{"formula": "TiVSnS6", "case": "sheet, +2% biaxial strain in its plane", "xc": "r²SCAN", "largest local spin magnetic moment μ_spin [Bohr magnetons]": 0.957}
{"formula": "FeGaLa2O6", "sg": "R-3, rhombohedral", "xc": "GGA-PBE", "remark": "not the ground state; without LO-TO splitting", "top zone-centre optical mode [cm⁻¹]": 642}
{"formula": "FeNiB2", "sg": "Pmn21", "case": "+2% biaxial strain in the (001) plane", "xc": "GGA-PBEsol", "mean atomic volume [Å³ per atom]": 7.9}
{"formula": "O6Si2Zr", "sg": "C222, orthorhombic", "case": "under biaxial strain of +1.2% in the (001) plane", "xc": "GGA-PBE", "me* [mₑ]": 0.65}
{"formula": "Ti4VN5", "sg": "R-3m", "case": "+2.25% biaxial strain in the (11-20) plane", "xc": "SCAN", "electronic density of states near the Fermi level (within about 0.2 eV) [states/eV per atom]": 0.479}
{"formula": "ScBiFe2O6", "sg": "R3", "case": "spins ferromagnetic", "xc": "vdW-DF-cx", "mean atomic volume [Å³ per atom]": 11.0}
{"formula": "Ga2In2SSe3", "sg": "P3m1, trigonal", "case": "-3% strain applied along the [11-20] axis", "xc": "LDA", "computed bandgap [eV]": 0.42}
{"formula": "GaPSe4", "sg": "I-4, tetragonal", "case": "-3.6% equibiaxial strain in (001), other strain components zero", "xc": "GGA-PBE", "lowest optical phonon frequency at Γ (imaginary shown as negative) [cm⁻¹]": 54.37, "average electronic part of the relative permittivity": 7.724, "direction-averaged n(0)": 2.779}